First-principles data

Within r2SCAN with semicore states, an O atom (bonded to 3 Ga at 1.85 to 1.90 Å) in In-Ga-O in the amorphous phase (In:Ga at. ratio 1:5) (pristine structure from quench run 8) (remark: such values missed their lab check; a learned potential made the glass) is found to have a ¹⁷O quadrupole coupling constant (C_Q) of 5.35 MHz.
An O atom (of a hydroxyl; neighbours In at 2.13 Å (which has 5 O), In at 2.16 Å (5 O); H at 0.983 Å; 0.98 Å from the defect) at interstitial H (charge -1; as a hydroxyl; nearest metals In at 2.4 Å, In at 2.7 Å, In at 2.7 Å, In at 3.0 Å and Ga at 3.2 Å) in amorphous multicomponent oxide with In, Ga and Zn cations in a mole ratio of 3:1:1 was studied in HSE06 on r2SCAN geometries (remark: such values missed their lab check; a learned potential made the glass; the structure isn't a minimum in HSE06; it may ionize in a larger cell; metals trap two of the electrons, and in HSE06 such forms are almost never as stable as charge +1), where its ¹⁷O quadrupole coupling constant (C_Q) equals -5.18 MHz and its electric field gradient asymmetry parameter equals 0.64.